According to r²SCAN, LaRhAsF [No. 129] has an occupation n_5d per La atom of 1.6, a La 5d-band center vs. EF (occupied states) of -3.65 eV, an occupation n_4f per La atom of 0.2, a La 4f-band center vs. EF (occupied states) of -2.71 eV, an occupation n_4d per Rh atom of 8.2 and a Rh 4d-band center vs. EF (occupied states) of -3.22 eV.

At the r²SCAN level, YZn₂Ge₂ [No. 63] shows an occupation n_4d per Y atom of 2.3, an Y 4d-band center vs. EF (occupied states) of -2.60 eV, an occupation n_3d per Zn atom of 10, a Zn 3d-band center vs. EF (occupied states) of -7.99 eV, an occupation n_4s per Ge atom of 1.5 and a Ge 4s-band center vs. EF (occupied states) of -8.34 eV.

According to r²SCAN, Cr₃PdPt₁₂ [No. 123] has an occupation n_3d per Cr atom of 4.9, a Cr 3d-band center vs. EF (occupied states) of -2.24 eV, an occupation n_4d per Pd atom of 9.3, a Pd 4d-band center vs. EF (occupied states) of -2.82 eV, an occupation n_5d per Pt atom of 8.9 and a Pt 5d-band center vs. EF (occupied states) of -3.59 eV.

At the r²SCAN level, InSn [No. 11] shows an occupation n_5s per In atom of 1.3, an In 5s-band center vs. EF (occupied states) of -4.87 eV, an occupation n_5p per In atom of 1.8, an In 5p-band center vs. EF (occupied states) of -3.42 eV, an occupation n_5s per Sn atom of 1.5 and a Sn 5s-band center vs. EF (occupied states) of -6.78 eV.

According to r²SCAN, CuReO₃F₂ [No. 11] has an occupation n_3d per Cu atom of 9.5, a band center ε_3d − E_VBM of occupied Cu states of -0.99 eV, an occupation n_5d per Re atom of 3.9, a band center ε_5d − E_VBM of occupied Re states of -7.04 eV, an occupation n_2p per O atom of 4.7 and a band center ε_2p − E_VBM of occupied O states of -5.28 eV.

At the r2SCAN+rVV10 level, Y₅Ir₂Te₂ [No. 64] shows an occupation n_4d per Y atom of 2.0, an Y 4d-band center vs. EF (occupied states) of -2.58 eV, an occupation n_5d per Ir atom of 8.1, an Ir 5d-band center vs. EF (occupied states) of -2.61 eV, an occupation n_5s per Te atom of 1.7 and a Te 5s-band center vs. EF (occupied states) of -12.20 eV.

At the r2SCAN+rVV10 level, Sn(BF₄)I [No. 12] shows an occupation n_5p per I atom of 5.1, a band center ε_5p − E_VBM of occupied I states of -1.13 eV, an occupation n_2p per F atom of 5.5 and a band center ε_2p − E_VBM of occupied F states of -4.86 eV.

At the r2SCAN+U level, BaLa2TiO5 [Immm] shows an occupation n_5p per Ba atom of 5.9, a Ba 5p-band center vs. EF (occupied states) of -14.38 eV, an occupation n_5d per La atom of 1.4, a La 5d-band center vs. EF (occupied states) of -4.83 eV, an occupation n_4f per La atom of 0.2 and a La 4f-band center vs. EF (occupied states) of -3.99 eV.

At the r²SCAN level, Zr₅Ru₄Ga [No. 123] shows an occupation n_4p per Ga atom of 2.3 and a Ga 4p-band center vs. EF (occupied states) of -3.05 eV.

At the r²SCAN level, Ba₆Ru₂ON₆ [No. 148] shows an occupation n_5p per Ba atom of 5.9, a Ba 5p-band center vs. EF (occupied states) of -13.19 eV, an occupation n_4d per Ru atom of 6.1, a Ru 4d-band center vs. EF (occupied states) of -3.91 eV, an occupation n_2p per O atom of 5.3 and an O 2p-band center vs. EF (occupied states) of -3.25 eV.

According to r2SCAN+rVV10, C₁₂H₁₄ClN₄O₇Re [No. 2] has an occupation n_5d per Re atom of 5.7, a band center ε_5d − E_VBM of occupied Re states of -2.25 eV, an occupation n_2p per C atom of 2.6, a band center ε_2p − E_VBM of occupied C states of -5.12 eV, an occupation n_2p per O atom of 4.6 and a band center ε_2p − E_VBM of occupied O states of -4.30 eV.

According to r²SCAN, Sr2ZnRuO5 [Cmc21] has an occupation n_3d per Zn atom of 9.9, a band center ε_3d − E_VBM of occupied Zn states of -5.77 eV, an occupation n_4d per Ru atom of 6.0, a band center ε_4d − E_VBM of occupied Ru states of -3.30 eV, an occupation n_2p per O atom of 5.1 and a band center ε_2p − E_VBM of occupied O states of -3.31 eV.

According to r2SCAN+rVV10, NpBr₃·6H₂O [No. 13] has an occupation n_6d per Np atom of 1.1, a band center ε_6d − E_VBM of occupied Np states of -5.70 eV, an occupation n_5f per Np atom of 4.2, a band center ε_5f − E_VBM of occupied Np states of -0.10 eV, an occupation n_2p per O atom of 4.9 and a band center ε_2p − E_VBM of occupied O states of -6.81 eV.

At the r²SCAN level, Sr₂AlSnS₅ [No. 36] shows an occupation n_3p per Al atom of 1.6, an occupation n_5s per Sn atom of 1.6, a Sn 5s-band center vs. EF (occupied states) of -6.48 eV, an occupation n_5p per Sn atom of 1.8, an occupation n_3p per S atom of 5.0 and a S 3p-band center vs. EF (occupied states) of -3.17 eV.

According to r²SCAN, LaIrAl₃ [No. 107] has an occupation n_5d per La atom of 2.1, a La 5d-band center vs. EF (occupied states) of -2.30 eV, an occupation n_4f per La atom of 0.2, a La 4f-band center vs. EF (occupied states) of -1.62 eV, an occupation n_5d per Ir atom of 8.2 and an Ir 5d-band center vs. EF (occupied states) of -2.71 eV.

At the r2SCAN+rVV10 level, Tl3In2Br6 [C2/m] shows an occupation n_4p per Br atom of 5.3 and a Br 4p-band center vs. EF (occupied states) of -3.62 eV.

According to r²SCAN, ZnBeGe₂N₄ [No. 82] has an occupation n_3d per Zn atom of 9.9, a band center ε_3d − E_VBM of occupied Zn states of -5.17 eV, an occupation n_4s per Ge atom of 0.9, a band center ε_4s − E_VBM of occupied Ge states of -9.68 eV, an occupation n_4p per Ge atom of 1.2 and a band center ε_4p − E_VBM of occupied Ge states of -4.33 eV.

At the r²SCAN level, La₅Au₂Sn [No. 140] shows an occupation n_5s per Sn atom of 1.4, a Sn 5s-band center vs. EF (occupied states) of -7.13 eV, an occupation n_5p per Sn atom of 3.0 and a Sn 5p-band center vs. EF (occupied states) of -1.78 eV.

At the r2SCAN+rVV10 level, MgCdTe2 [P3m1] shows an occupation n_4d per Cd atom of 10, a band center ε_4d − E_VBM of occupied Cd states of -8.33 eV, an occupation n_5s per Te atom of 1.9, a band center ε_5s − E_VBM of occupied Te states of -10.55 eV, an occupation n_5p per Te atom of 5.2 and a band center ε_5p − E_VBM of occupied Te states of -1.88 eV.

At the r2SCAN+rVV10 level, C₁₀H₁₂Co₂N₂O₁₀ [No. 14] shows an occupation n_2p per N atom of 3.2, a band center ε_2p − E_VBM of occupied N states of -5.47 eV, an occupation n_1s per H atom of 0.5, a band center ε_1s − E_VBM of occupied H states of -7.06 eV, an occupation n_3d per Co atom of 7.2 and a band center ε_3d − E_VBM of occupied Co states of -1.85 eV.

According to r2SCAN+rVV10, C₁₄H₃₄N₄O₄ [No. 2] has an occupation n_2p per C atom of 2.9, a band center ε_2p − E_VBM of occupied C states of -3.88 eV, an occupation n_1s per H atom of 0.7, a band center ε_1s − E_VBM of occupied H states of -4.62 eV, an occupation n_2p per O atom of 4.8 and a band center ε_2p − E_VBM of occupied O states of -2.83 eV.

According to r²SCAN, Ce₂PdSi₃ [No. 191] has an occupation n_3p per Si atom of 2.9 and a Si 3p-band center vs. EF (occupied states) of -3.18 eV.

At the r²SCAN level, LaMgMnSi₂ [No. 119] shows an occupation n_3p per Si atom of 3.4 and a Si 3p-band center vs. EF (occupied states) of -2.96 eV.

According to r2SCAN+U+rVV10, Tl2AgMnBr5 [Cmc21] has an occupation n_6s per Tl atom of 1.9, a band center ε_6s − E_VBM of occupied Tl states of -3.78 eV, an occupation n_6p per Tl atom of 0.9, an occupation n_4d per Ag atom of 9.9, a band center ε_4d − E_VBM of occupied Ag states of -2.25 eV and an occupation n_3d per Mn atom of 5.2.

At the r²SCAN level, Ca₂Pd₃Bi₂ [No. 12] shows an occupation n_4d per Pd atom of 9.5, a Pd 4d-band center vs. EF (occupied states) of -2.75 eV, an occupation n_6s per Bi atom of 1.8, a Bi 6s-band center vs. EF (occupied states) of -11.31 eV, an occupation n_6p per Bi atom of 3.9 and a Bi 6p-band center vs. EF (occupied states) of -2.99 eV.

According to r²SCAN, ordered W₀.₅Mo₀.₅ [No. 12] has an occupation n_5d per W atom of 4.9, a W 5d-band center vs. EF (occupied states) of -3.17 eV, an occupation n_4d per Mo atom of 5.2 and a Mo 4d-band center vs. EF (occupied states) of -3.06 eV.

According to r²SCAN, NiZnP [No. 216] has an occupation n_3d per Ni atom of 9.0, a Ni 3d-band center vs. EF (occupied states) of -2.29 eV, an occupation n_3d per Zn atom of 10, a Zn 3d-band center vs. EF (occupied states) of -7.49 eV, an occupation n_3p per P atom of 4.1 and a P 3p-band center vs. EF (occupied states) of -4.28 eV.

At the r²SCAN level, NbPdGa [No. 194] shows an occupation n_4p per Ga atom of 2.3 and a Ga 4p-band center vs. EF (occupied states) of -3.40 eV.

At the r²SCAN level, NbFeGe [No. 38] shows an occupation n_4p per Ge atom of 3.1 and a Ge 4p-band center vs. EF (occupied states) of -4.12 eV.

At the r2SCAN+rVV10 level, La4IrTeS2 [P2/m] shows an occupation n_5d per La atom of 2.1, a La 5d-band center vs. EF (occupied states) of -2.89 eV, an occupation n_4f per La atom of 0.2, a La 4f-band center vs. EF (occupied states) of -2.42 eV, an occupation n_5d per Ir atom of 8.0 and an Ir 5d-band center vs. EF (occupied states) of -2.40 eV.

At the r2SCAN+rVV10 level, NaCeCuTe3 [Cmcm] shows an occupation n_5d per Ce atom of 2.3, an occupation n_4f per Ce atom of 1.1, a band center ε_4f − E_VBM of occupied Ce states of -0.60 eV, an occupation n_3d per Cu atom of 9.8, a band center ε_3d − E_VBM of occupied Cu states of -2.09 eV and an occupation n_5s per Te atom of 1.7.

At the r²SCAN level, ordered SrPt₃Ge₀.₅Si₀.₅ [No. 12] shows an occupation n_5d per Pt atom of 9.2, a Pt 5d-band center vs. EF (occupied states) of -3.20 eV, an occupation n_4s per Ge atom of 1.4, a Ge 4s-band center vs. EF (occupied states) of -9.70 eV, an occupation n_4p per Ge atom of 3.0 and a Ge 4p-band center vs. EF (occupied states) of -4.03 eV.